First-principles data

DFT-PBEsol gives Hf4CN3 [C2/m] a volume per atom of 11.6 Å³/atom.

r2SCAN+D3(BJ) gives an atomically thin sheet of SiSSe (180°-twisted bilayer, Se-on-Se stacking) (remark: doubtful) an E_vac − E_VBM of 6.28 eV.

DFT-PBE gives CoCuAlAs [Pmn2_1, no. 31] an E_f of -0.18 eV/atom.

DFT (LDA) gives BaP2 [P6/mmm, no. 191] a N(E) within ~0.4 eV of E_F of 0.444 states/eV per atom.

WC gives Mg2RbAgF6 [P4/mmm, no. 123] (1/1 superlattice) an electron effective mass m* of 0.62 mₑ.

DFT (LDA) gives Ge4SSeTe2 [Pm, no. 6] (remark: doubtful) an electron effective mass m* of 0.34 mₑ.

PBEsol+D3(BJ) gives Ga3P2As [P-4m2] a volume per atom of 20.9 Å³/atom.

DFT-PBEsol predicts that ordered Zr0.5Ti0.5O2 [P2_12_12, no. 18] has an electron effective mass m* of 3.26 mₑ.

PW91 gives TaTiCN [P3m1, no. 156] a N(E) within ~0.4 eV of E_F of 0.430 states/eV per atom.

DFT (LDA) predicts that MoWGe2Si2 [C2/m] (2 + 2 superlattice) has a N(E) within ~0.4 eV of E_F of 0.186 states/eV per atom.

rev-vdW-DF2 gives Zn2SSe [P3m1] a hole effective mass (harmonic mean over directions) of 0.314 mₑ.

DFT-PBE gives ScVSi2 [Pmn2_1, no. 31] a volumetric mass density of 4.079 g cm⁻³, a nearest-neighbor distance averaged over all atoms of 2.490 Å, an a-axis lattice constant of 3.623 Å, a b of 6.757 Å, a c lattice constant of 5.057 Å and an average bond length from Si to its 9 closest atoms of 2.610 Å.